Computed values

Formula & Symmetry & Theory & Remark & Relative energy vs. the Cmc21 polymorph [meV per atom] \\
\hline
SiSe & P6$_3$mc & MACE-MPA-0 (machine-learned potential) & doubtful: it includes the strain energy of another functional's geometry & 513.7 \\